DFT results

## TaMo4C (P213)
DFT (r2SCAN) results
density ρ: 11.15 g/cm3
decomposition energy ΔEd (compound minus competing phases): 374 meV atom⁻¹
E_coh per atom: 6.21 eV atom⁻¹
density of states at the Fermi energy: 0.94 per eV per atom